First-principles data

ωB97X-D3(BJ) predicts that the transition state for the gas-phase protolysis reaction BBrI2 + HI → BI3 + HBr (singlet-state reaction) has a d(B–Br) of the breaking bond of 2.12 Å, a MBO(B–Br) for the breaking bond of 0.87, a d(H–I) of the breaking bond of 1.86 Å, a MBO(H–I) for the breaking bond of 0.53, an incipient B–I bond distance of 2.32 Å and a Mayer's bond order for the nascent boron-iodine bond of 0.85.